Simulation summary

Q: What does VASP (LDA) give for 30 nm Si:As ([As] = 1×10²¹ cm⁻³) on Si:B ([B] = 1×10¹⁷ cm⁻³) after a 1250 °C/0.012 s anneal with the interstitial concentration C$_I$ scaled by 2?
A: The distance the dopant is driven in is 5.48 nm, the R$_s$ is 178 Ω/sq, the profile slope at x$_j$ is 0.536 nm/decade and the active doping level at the surface is 25.1 10¹⁹ cm⁻³.

Q: What does VASP (r2SCAN) with the Fermi model give for 20 nm of Si with 5×10²⁰ cm⁻³ P on 3×10¹⁸ cm⁻³ Ga, after 0.0043 s at 1250 °C?
A: The distance the dopant is driven in is 15.3 nm, the R$_s$ is 192 Ω/sq, the profile slope at x$_j$ is 1.63 nm/decade and the active doping level at the surface is 32.3 10¹⁹ cm⁻³.

Task: estimate the VASP (r2SCAN) with the Fermi model result for 20 nm of silicon doped with phosphorus to 1×10²¹ cm⁻³ over a background boron concentration of 1×10¹⁸ cm⁻³ following a 0.002 s anneal at 1250 °C.
Answer: distance the dopant is driven in 12.0 nm, R$_s$ 193 Ω/sq, profile slope at x$_j$ 1.00 nm/decade and active doping level at the surface 33.8 10¹⁹ cm⁻³

Task: estimate the VASP (r2SCAN) with the Fermi model result for 35 nm As-doped Si (5×10²⁰ cm⁻³) on In-doped Si (1×10¹⁸ cm⁻³) after annealing at 1200 °C for 0.02 s.
Answer: distance the dopant is driven in 5.63 nm, R$_s$ 192 Ω/sq, profile slope at x$_j$ 0.860 nm/decade and active doping level at the surface 16.6 10¹⁹ cm⁻³

Task: estimate the VASP (LDA) result for 45 nm P-doped Si (4×10²⁰ cm⁻³) on In-doped Si (1×10¹⁸ cm⁻³) after annealing at 1200 °C for 0.008 s.
Answer: distance the dopant is driven in 8.21 nm, R$_s$ 109 Ω/sq, profile slope at x$_j$ 1.07 nm/decade and active doping level at the surface 33.3 10¹⁹ cm⁻³